low-density non-crystalline InGaZnO₄ (mass density 4.75 g/cm³), In atom (neighbours O at 1.99, 2.15, 2.16 and 2.26 Å; H at 1.84 Å; nearest metal Ga at 3.01 Å; 1.84 Å from the defect) at an O vacancy holding one H (charge 0; as H on metal; the missing O was bonded to 2 In and 1 Zn; nearest metals In at 2.1 Å, Zn at 2.5 Å, In at 2.5 Å, Zn at 2.6 Å and Zn at 3.7 Å) / LAK on r²SCAN geometries (remark: not checked against measurements; a learned potential made the glass; the isotropic part lacks core polarization; this form is never the stable one in HSE06) / isotropic hyperfine parameter a for In-115: 112 MHz / smallest-magnitude principal value of the ¹¹⁵In hyperfine tensor: 105 MHz / ¹¹⁵In A-tensor principal value (middle by absolute value): 107 MHz / largest-magnitude principal value of the ¹¹⁵In hyperfine tensor: 124 MHz